{"compound": "C3Hf8N3", "space_group": "Cm, no. 8", "system": "Cm configuration, 67% heteroatomic pairs", "method": "MS2", "remark": "doubtful: it includes the strain energy of another functional's geometry", "formation energy [eV per atom]": -1.24}
{"compound": "NaLiBi2O6", "space_group": "R3", "method": "MACE-MPA-0 (machine-learned potential)", "volume [Å³ per atom]": 13.1}
{"compound": "VW2Ge3Si3", "space_group": "I4mm", "method": "r2SCAN meta-GGA", "density of states within about 0.2 eV of the Fermi level [states/eV per atom]": 0.284}
{"compound": "HfO6Pb2Sn", "space_group": "P4/mmm, no. 123", "method": "DFT (PBE)", "hole mass (harmonic mean over directions) [m_e]": 1.721}
{"compound": "B3GaP4", "space_group": "Amm2, no. 38", "system": "ordered Ima2 structure", "method": "PET-OMat-S (machine-learned potential)", "formation energy [eV per atom]": -0.20}
{"compound": "ordered HgTe0.25Se0.25S0.5", "space_group": "Fmm2, no. 42", "system": "lattice fixed to that of In4TeSeS2", "method": "DFT (PBEsol)", "calculated band gap [eV]": 0.00}
{"compound": "CuSbCl4", "space_group": "C2/m", "method": "r2SCAN+D3(BJ)-ATM", "remark": "doubtful", "hole mass (harmonic mean over directions) [m_e]": 2.614}
{"compound": "BaO6PbSn2", "space_group": "P4/mmm, no. 123", "system": "-1.6% axial strain in the [110] direction", "method": "PW91", "calculated band gap [eV]": 0.91}
{"compound": "TiSiC2", "space_group": "P63mc", "method": "GW (G0W0 from PBE)", "calculated band gap [eV]": 1.62}
{"compound": "GeTi2O6", "space_group": "C2", "method": "DFT (PBE)", "remark": "without LO-TO splitting", "highest zone-center phonon [cm⁻¹]": 927}
{"compound": "S4SbScSn", "system": "two-dimensional crystal", "method": "DFT-LDA", "remark": "doubtful", "ionization energy [eV]": 5.17}
{"compound": "ordered Hf0.25Zr0.25Ti0.5O2", "space_group": "C222, no. 21", "method": "DFT (PBE)", "calculated smallest direct gap [eV]": 2.208}
{"compound": "O3Sc2", "space_group": "R3m, no. 160", "system": "-1.2% axial strain in the [11-20] direction", "method": "DFT (PBEsol)", "lattice constant a [Å]": 3.395, "lattice constant c [Å]": 18.27, "density [g/cm³]": 3.805, "mean distance to the nearest neighbour [Å]": 2.038, "shortest distance from Sc to its first shell of neighbours [Å]": 1.960, "longest distance from Sc to its first shell of neighbours [Å]": 2.270, "experiment": "unstrained O3Sc2 (Ia-3): density 3.864 g/cm³ (powder, given as specific gravity)"}
{"compound": "Al3As2P", "space_group": "P3m1, no. 156", "system": "under biaxial strain of +1% in the (0001) plane", "method": "DFT (PBEsol)", "lattice constant a [Å]": 4.006, "lattice constant c [Å]": 9.666, "density [g/cm³]": 3.235, "mean distance to the nearest neighbour [Å]": 2.423, "shortest distance from P to its first shell of neighbours [Å]": 2.373, "longest distance from P to its first shell of neighbours [Å]": 2.423}
{"compound": "LaO3Y", "space_group": "P3m1, no. 156", "system": "under biaxial strain of -2.4% in the (0001) plane", "method": "HSE06@PBE", "calculated band gap [eV]": 6.05}
{"compound": "zinc-blende SeZn", "method": "DFT (PBE)", "remark": "doubtful", "mean electronic relative permittivity": 7.485, "long-wavelength refractive index (mean over directions)": 2.736, "experiment": "electronic permittivity 5.7, refractive index 2.4 (mean value)"}
{"compound": "tetragonal F2Zn", "system": "strained +1.5% in shear between [001] and [100]", "method": "DFT (PBE)", "lowest optical phonon at the zone centre (negative if imaginary) [cm⁻¹]": 71.24, "mean electronic relative permittivity": 2.567, "long-wavelength refractive index (mean over directions)": 1.602, "experiment": "unstrained F2Zn (rutile, P42/mnm): refractive index 1.497 (single crystal)"}
{"compound": "GeHfN8Si2Zr2", "space_group": "Cm, no. 8", "method": "MACE-MPA-0 (machine-learned potential)", "formation energy [eV per atom]": -0.92}
{"compound": "Na3LiFe4S8", "space_group": "P1", "method": "DFT (PBE)", "calculated smallest direct gap [eV]": 0.566}
{"compound": "ordered Hg0.5Cd0.5S0.5Se0.5", "space_group": "P3m1, no. 156", "method": "Stillinger-Weber (force field)", "elastic constant C44 [GPa]": 25.11, "Poisson's ratio (Hill average)": 0.297, "longitudinal speed of sound in a polycrystal [km/s]": 3.801, "transverse speed of sound in a polycrystal [km/s]": 2.042, "elastic Debye temperature [K]": 228.1}
{"compound": "Al6Co7Ti4", "space_group": "Im-3m, no. 229", "method": "DFT (PBE)", "density of states within about 0.4 eV of the Fermi level [states/eV per atom]": 0.962, "largest spin moment on one atom [μB]": 0.467}
{"compound": "Ta", "space_group": "I4/mmm, no. 139", "method": "DFT (PBE)", "density [g/cm³]": 16.13, "mean distance to the nearest neighbour [Å]": 2.798, "lattice constant a [Å]": 2.798, "lattice constant c [Å]": 4.760, "mean distance from the Ta site to its 12 nearest neighbours [Å]": 2.996, "experiment": "Ta (Im-3m): density 16600 kg/m³ (at STP)"}
{"compound": "AsNiTa4", "space_group": "P4/mcc, no. 124", "method": "DFT (PBE)", "largest spin moment on one atom [μB]": 0.070}
{"compound": "CrN", "space_group": "I4/mmm", "system": "-2.4% biaxial strain in the (100) plane", "method": "DFT (PBEsol)", "remark": "doubtful", "density of states within about 0.4 eV of the Fermi level [states/eV per atom]": 0.653}
{"compound": "N4Nb2TaZr", "space_group": "Pmm2, no. 25", "system": "under biaxial strain of +2.4% in the (001) plane", "method": "DFT (PBEsol)", "longest distance from Ta to its first shell of neighbours [Å]": 2.233, "strain normal to the (001) plane [%]": -1.507}
{"compound": "P", "space_group": "Cmce, no. 64", "method": "PBE+D3(BJ)", "longest distance from P to its first shell of neighbours [Å]": 2.252}
{"compound": "BiGe2S5Sb", "space_group": "Cm, no. 8", "system": "-0.5% axial strain in the [001] direction", "method": "r2SCAN meta-GGA", "volume [Å³ per atom]": 24.9}
{"compound": "Mg3MnO4", "space_group": "Pm-3m", "system": "-2% biaxial strain in the (001) plane", "method": "rigid-ion Morse (force field)", "volume [Å³ per atom]": 9.6}
{"compound": "ordered In0.75Ga0.25P0.75As0.25", "space_group": "Imm2, no. 44", "system": "Imm2 configuration, 42% heteroatomic pairs", "method": "DFT (PBEsol)", "remark": "doubtful: it includes the strain energy of another functional's geometry", "energy relative to the Pm order [meV/atom]": 0.308}
{"compound": "ordered Ba0.5Sr0.5ZrO3", "space_group": "Amm2, no. 38", "method": "SevenNet-0 (machine-learned potential)", "volume [Å³ per atom]": 15.1}
{"compound": "tetrataenite (FeNi)", "system": "under biaxial strain of -1.5% in the (001) plane", "method": "PET-OMat-S (machine-learned potential)", "energy relative to the unstrained cell [meV/atom]": 3.653, "mean in-plane stress, positive in tension [GPa]": -3.653}
{"compound": "MoN2Ti3", "space_group": "Imm2, no. 44", "system": "under biaxial strain of -1% in the (001) plane", "method": "DFT (PBE)", "density of states within about 0.2 eV of the Fermi level [states/eV per atom]": 0.680, "energy relative to the unstrained cell [meV/atom]": 3.355, "mean in-plane stress, positive in tension [GPa]": -4.524}